Calculated properties

r2SCAN+rVV10 run on BaSn4Bi2 (C2/m) finished: real part of the dielectric function at 633 nm = -16, imaginary part of the dielectric constant at a wavelength of 633 nm = 31